Simulation summary

formula; symmetry; case; theory; remark; E_bind (F_i^{×} + H_i^{•} -> (F_i–H_i)^{•}, energy cost of separating the pair) [eV]
monoclinic HfO2; P21/c; interstitial F next to interstitial H; r2SCAN meta-GGA; "F_i–H_i can rearrange into a lower defect; the host may rearrange around F_i(0); F_i can rearrange into a lower defect"; 0.39